With HISS, we obtain for a neutral vacancy on the selenium sublattice (site 1 of 4) in a sheet of Ga1 In7 Se8 (32-atom cell) a calculated widest gap near the Fermi level of 1.337 eV and a calculated gap between filled and empty levels of 1.337 eV.
With HSE06, we obtain for Cd substituting for Sn in Sr2Pt4Ga3Sn [P-4m2] (1 in 4) a substitution energy of 0.62 eV.
With PET-OMat-S (machine-learned potential), we obtain for As2 In3 P1 [Pm] a volume of 28.6 Å³/atom.
Calculations on Cu4 Si4 Y3 [Immm] with r2SCAN yield a formation energy of -0.69 eV/atom.